Task: estimate the CHGNet 0.3.0 (machine-learned potential) result for anticotunnite Mg$_{2}$Ge (-0.8% biaxial strain in the (001) plane).
Answer: strain energy 0.520 meV atom⁻¹ and avg. in-plane stress (+ = tension) -0.511 GPa

Q: What does MACE-MPA-0 (machine-learned potential) give for the Ru-Pt-Ni-Al compound Ru$_{3}$PtNiAl$_{5}$ (P4mm) (+1.5% shear strain between [001] and [100])?
A: The strain energy is 0.941 meV atom⁻¹ and the shear component of the stress tensor is 1.494 GPa.

Q: What does LDA give for stannite Cu$_{2}$ZnGeSe$_{4}$ (I$\bar{4}$2m) (+2% biaxial strain in the (100) plane, other dimensions held)?
A: The strain energy is 8.103 meV atom⁻¹ and the avg. in-plane stress (+ = tension) is 2.972 GPa.

Q: What does PET-MAD-S 1.6 (machine-learned potential) give for cobalt boride (CoB) (Pnma) (+1.5% biaxial strain in the (100) plane)?
A: The strain energy is 5.199 meV atom⁻¹ and the avg. in-plane stress (+ = tension) is 7.446 GPa.